Computed values

When zirconium monogermanide (P6₃/mmc) is calculated with DFT (LDA), the formation energy is -0.84 eV/atom.
We ran DFT-HSE06 on Be₃ZnS₃Se (P3m1) (remark: without LO-TO splitting) and found that its highest zone-center phonon frequency is 638 cm-1.
We ran HISS on SnPtS₂Se₂ (P3m1) and found that its calculated smallest direct gap is 2.054 eV.
We ran DFT-r2SCAN on RuGe₂ (C2/m) (P = 20 GPa) (remark: without LO-TO splitting) and found that its highest zone-center phonon frequency is 388 cm-1.